DFT results

| compound | space group | system | functional | remark | result |
|---|---|---|---|---|---|
| wurtzite GaN | P63mc | In on Ga's site next to a vacancy of Ga, charge -2, spin 1/2, about Cs symmetry, nucleus: Ga with 4 N at 1.93 to 1.96 Å, 3.02 Å from the atom with the most spin | PBEsol on HSE06 geometries | - | e²qQ/h for ⁶⁹Ga -5.11 MHz; N↑ − N↓ in the atom's Voronoi cell -0.001 electrons |
| monoclinic gallia | - | Fe–Zn defect pair (Fe$_{Ga}$–Zn$_{Ga}$), charge +1, spin 3/2, on the Ga site with 4 O at a mean 1.84 Å and the Ga site with 6 O at a mean 2.00 Å, about C1 symmetry, nucleus: Ga with 6 O at 1.91 to 2.16 Å, 3.09 Å from the atom with the most spin | r²SCAN on HSE06 geometries | the ground state is unsure; the sign means little, as η is near 1 | e²qQ/h for ⁶⁹Ga 19.9 MHz |